Simulation summary

HSE06+D3(BJ) run on trigonal TaMoS3Se (P3m1, trigonal), neutral Se_{S} center (site 4 of 6), relative to the pure elements, supercell of 36 atoms (remark: doubtful: it includes the strain energy of another functional's geometry) finished: formation enthalpy = 0.3 eV
SevenNet-l3i5 (machine-learned potential) run on rhombohedral Ca3Lu4O9 (R3, rhombohedral), neutral V_{Lu} center (site 1 of 4), relative to the pure elements, supercell of 32 atoms finished: formation enthalpy = 12.0 eV
HSE06 run on frankdicksonite (BaF2), neutral He_{i} center, supercell of 24 atoms, under barium-rich conditions finished: formation enthalpy = 0.2 eV
PET-OMat-S (machine-learned potential) run on hexagonal La2Cu3Si (P6_3/mmc, hexagonal), neutral V_{Cu} center, relative to the pure elements, supercell of 36 atoms finished: formation enthalpy = 0.7 eV
HSE06 run on monoclinic ordered GaP0.375As0.625 (Cm, monoclinic), neutral V_{As} center (site 5 of 5), relative to the pure elements, supercell of 32 atoms (remark: doubtful: it includes the strain energy of another functional's geometry) finished: formation enthalpy = 3.5 eV
rVV10 run on monoclinic Hf4TaSe10 (C2/m, monoclinic), neutral H_{i} center, relative to the pure elements, supercell of 30 atoms finished: formation enthalpy = 0.7 eV
PBEsol run on orthorhombic In3Ga3P4As2 (Pmm2, orthorhombic), neutral V_{As} center (next to 2 Ga and 2 In), relative to the pure elements, supercell of 24 atoms finished: formation enthalpy = 2.2 eV
TM run on trigonal ordered MoS0.5Te1.5 (P3m1, trigonal), neutral V_{Te} center (site 4 of 6), relative to the pure elements, supercell of 36 atoms (remark: doubtful: it includes the strain energy of another functional's geometry) finished: formation enthalpy = 2.8 eV